Calculated properties

amorphous La2O3, reaction La-O + HCl → La-Cl + H-O of one molecule with one La-O bond, at one 2.41 Å bond picked as typical, with the attacked La bonded to 6 O, and the leaving O to 4 La at angles of 95°, 98° and 110° to the bond, in the product / r2SCAN+rVV10 (remark: a learned potential made the glass; other bonds change too; the molecule falls apart with no barrier; the attacked bond doesn't fully break) / internuclear distance r between the attacked lanthanum and the leaving oxygen: 2.91 Å / distance between the attacked La and the Cl of the molecule: 2.97 Å / Cl–H distance (Cl from the molecule, H the transferred atom): 3.61 Å / interatomic distance between the departing O and the migrating H: 0.99 Å